Simulation summary

mBJ run on BaSrHf₂O₆ in Amm2, +1% (001) biaxial strain finished: reciprocal of the direction-averaged inverse hole effective mass = 1.605 m0
PW91 run on TiNiSi in F-43m finished: reciprocal of the direction-averaged inverse hole effective mass = 1.146 m0
rev-vdW-DF2 run on anatase HfO2 in I41/amd finished: reciprocal of the direction-averaged inverse hole effective mass = 1.764 m0
PBE+D3 run on CdZn₃S₂Se₂ in P3m1 finished: reciprocal of the direction-averaged inverse hole effective mass = 0.353 m0
DFT-PBE run on Ga₂Al₂SiO₈ in C2/m, -1.6% (001) biaxial strain (remark: doubtful) finished: reciprocal of the direction-averaged inverse hole effective mass = 3.229 m0
GFN1-xTB (tight binding) run on beta-Si3N4 in P63/m, -0.75% biaxial strain in the (10-10) plane finished: reciprocal of the direction-averaged inverse hole effective mass = 1.708 m0, E(ε) − E(0) = 1.388 meV atom⁻¹, average of the two in-plane principal stresses (tension taken as positive) = -2.640 GPa
DFT-PBEsol run on Pb2HfTiO6 in Pmm2 (remark: doubtful) finished: reciprocal of the direction-averaged inverse hole effective mass = 0.457 m0
DFT-PBEsol run on LiCaP in P-62m, +1% (0001) biaxial strain finished: reciprocal of the direction-averaged inverse hole effective mass = 0.315 m0, E(ε) − E(0) = 1.092 meV atom⁻¹, average of the two in-plane principal stresses (tension taken as positive) = 1.046 GPa